Compound	Space group	Functional	Result
CoRuAsO$_{6}$	No. 163	HSE	max abs(m) in Co atomic spheres 2.66 μB; max abs(m) in Ru atomic spheres 1.57 μB; max abs(m) in O atomic spheres 0.10 μB
Sc4RhZn3	P4/mmm	r²SCAN	absorption cross section per particle volume (C$_{abs}$/V) for a small sphere immersed in water, 400 to 700 nm 19 μm²/μm³; absorption cross section per particle volume (C$_{abs}$/V) for a small sphere immersed in water, 700 to 1350 nm 7.9 μm²/μm³
MgNi$_{3}$As$_{2}$	No. 12	r²SCAN	interband contribution to ε$_{2}$ at 0.5 eV 67; interband contribution to ε$_{2}$ at 0.75 eV 50; interband contribution to ε$_{2}$ at 1 eV 33; interband contribution to ε$_{2}$ at 1.25 eV 28; interband contribution to ε$_{2}$ at 1.5 eV 20; interband contribution to ε$_{2}$ at 2 eV 16
LaCuGa3	I-4m2	r²SCAN	free-carrier plasma energy without interband screening 4.74 eV; lowest bare plasma energy over all polarisations 4.29 eV; lowest plasmon frequency 13.76 eV; opaque-surface solar absorptance α$_{sol}$ 42 %; visible light transmittance of a 10 nm film 18 %; spectral extent of optical hyperbolicity 0.00 eV
CuNiSbS$_{4}$	No. 74	r²SCAN	net magnetization 0.0 μ_B/atom
Ba$_{4}$Hf$_{3}$O$_{10}$	No. 139	r²SCAN	conduction-band effective mass 0.74 m0
SmCuSn	No. 186	r²SCAN	heat of formation -0.7 eV per atom
MgZr$_{4}$Rh	No. 123	r²SCAN	average Bader charge of Mg 0.95 e; average Bader charge of Zr 0.20 e; average Bader charge of Rh -1.75 e
monoclinic Ag3IrCl6F2	C2/m, monoclinic	r²SCAN	worst-axis resistivity scaling figure of merit ρ$_{0}$ × λ 124 ×10⁻¹⁶ Ω m²; current spin polarization -86 %
Sc$_{2}$Pt$_{2}$In$_{3}$Ge	No. 8	r²SCAN	germanium electric field gradient (V$_{zz}$) 6.21 ×10²¹ V/m²; EFG asymmetry parameter η at the Ge site 0.68; magnitude of e²qQ/h at the Ge site 29.4 MHz; maximum germanium nuclear quadrupole resonance (NQR) frequency 4.71 MHz
Y$_{2}$ZnGa$_{2}$	No. 127	r²SCAN	average Bader charge of Y 1.52 e; average Bader charge of Zn -0.65 e; average Bader charge of Ga -1.20 e
LiSrAsS$_{3}$	No. 14	r²SCAN	average Bader charge of Li 0.90 e; average Bader charge of Sr 1.56 e; average Bader charge of As 0.81 e; average Bader charge of S -1.09 e
GaZr2(PO4)3	R-3c	r²SCAN	gallium electric field gradient (V$_{zz}$) -2.35 ×10²¹ V/m²; EFG asymmetry parameter η at the Ga site 0.00; magnitude of e²qQ/h at the Ga site 9.74 MHz; maximum gallium nuclear quadrupole resonance (NQR) frequency 4.87 MHz; zirconium electric field gradient (V$_{zz}$) -1.77 ×10²¹ V/m²; EFG asymmetry parameter η at the Zr site 0.00
Re$_{2}$SCl$_{12}$	No. 11	r2SCAN+rVV10	spacing between the uppermost valence band and the next one of like spin 0.00 eV
BiHfSnO$_{6}$	No. 102	r²SCAN	absorption cross section per particle volume (C$_{abs}$/V) for a small sphere immersed in water, 400 to 700 nm 10 μm²/μm³; absorption cross section per particle volume (C$_{abs}$/V) for a small sphere immersed in water, 700 to 1350 nm 12 μm²/μm³
ScTa2Ir9	P4/mmm	r²SCAN	reflectance at a wavelength of 450 nm 59 %; reflectance at a wavelength of 550 nm 53 %; reflectance at a wavelength of 633 nm 50 %; reflectance at a wavelength of 650 nm 49 %
Ag2S	Ama2	r2SCAN shifted to the HSE06 gap	calculated E$_{onset}$ − E$_{g}$ 0.06 eV; direct absorption edge (α = 10 μm⁻¹) 2.67 eV; α$_{dir}$(589 nm) 6.4 per μm; η$_{max}$ of an ideal 0.5 μm thick solar cell (direct transitions only) 30.3 %
Mg$_{2}$TiO$_{4}$	No. 5	r²SCAN	cell volume per atom 11 Å3/atom
K2AgAsO4	I-4	r²SCAN	electron effective mass in the ab plane 0.45 m0; electron mass parallel to the c-axis 0.48 m0
Cu$_{6}$ZnSn	No. 187	r²SCAN	cell volume per atom 13 Å3/atom
YAl$_{2}$CmO$_{6}$	No. 44	r2SCAN shifted to the HSE06 gap	long-wavelength index of refraction 1.98; ion-clamped dielectric constant 3.93; index of refraction n for 589 nm light 2.01; birefringence Δn at long wavelengths 0.045; birefringence value (Δn) at λ = 589 nm 0.047; ν$_{d}$ 53
Cs$_{3}$Ce$_{2}$PaSe$_{6}$	No. 12	r2SCAN+rVV10	electron occupation of the 5p subshell per cesium atom 6.0; DOS-weighted average of E − E$_{F}$ over occupied Cs 5p states -10.38 eV; electron occupation of the 5d subshell per cerium atom 1.7; electron occupation of the 4f subshell per cerium atom 1.3; DOS-weighted average of E − E$_{F}$ over occupied Ce 4f states -0.81 eV; electron occupation of the 6d subshell per protactinium atom 2.3
CoRuSi	No. 129	r²SCAN	bulk elastic modulus 227 GPa
Nb$_{5}$SiAs$_{2}$	No. 140	r²SCAN	G 103 GPa; tensile modulus 264 GPa; Poisson's coefficient ν 0.28; mass per unit volume 8.20 g cm⁻³; hydrostatic bulk modulus 197 GPa; universal anisotropy 0.08
KCd$_{2}$P$_{3}$O$_{10}$	No. 11	r²SCAN	potassium electric field gradient (V$_{zz}$) 1.29 ×10²¹ V/m²; EFG asymmetry parameter η at the K site 0.15; magnitude of e²qQ/h at the K site 1.88 MHz; maximum potassium nuclear quadrupole resonance (NQR) frequency 0.945 MHz; cadmium electric field gradient (V$_{zz}$) 4.75 ×10²¹ V/m²; EFG asymmetry parameter η at the Cd site 0.99
BaLaFe2O6	P4/mmm	r2SCAN+U	G 95.5 GPa; tensile modulus 242 GPa; Poisson's coefficient ν 0.27; mass per unit volume 6.59 g cm⁻³; hydrostatic bulk modulus 173 GPa; universal anisotropy 0.16
K$_{2}$IrH$_{6}$	No. 225	r2SCAN shifted to the HSE06 gap	α$_{dir}$(589 nm) 0.00 per μm; η$_{max}$ of an ideal 0.5 μm thick solar cell (direct transitions only) 9.0 %
Sr$_{3}$AsP$_{2}$	No. 189	HSE	calculated band gap 1.1 eV
YAuSi	No. 47	r²SCAN	CIELAB lightness L* 71; CIELAB a* (+ red, − green) 1; b* 1; metric chroma C*$_{ab}$ 1
Mg2Ag2In	C2/c	r²SCAN	calculated band gap 0.0 eV
Nd$_{2}$Ta$_{2}$O$_{7}$Cl$_{2}$	No. 12	r²SCAN	m*$_{DOS}$ (electrons) 5.2 m0; N$_{C}$ (300 K) 2.9e+20 per cm³; CB1–CB2 separation 0.24 eV; hole effective mass m$_{h}$* 2.7 m0; density-of-states mass m$_{d}$* for holes 5.3 m0; N$_{V}$ (300 K) 3e+20 per cm³
Na$_{2}$NpTeO$_{7}$	No. 40	HSE	calculated min. direct gap 3.48 eV